Q: What does r2SCAN-D4/SMD//B3LYP-D4 give for the aqueous cleavage of the Si-N bond of Si(SiH3)(NH2)2-NHSiH3 (a cluster model of silicon-rich nitride) by OH⁻ (1 M etchant, 3 more waters treated explicitly, associative channel) (remark: this method missed its lab check; ωB97M-V's Si-N barriers are far below those from measured etch rates)?
A: The Gibbs energy barrier at 25 °C (largest rise from the reactants or any minimum reached first) is 45.8 kJ/mol and the log10 of the Eyring rate per bond in s⁻¹ (25 °C, 1 mol/L of etchant) is 4.8.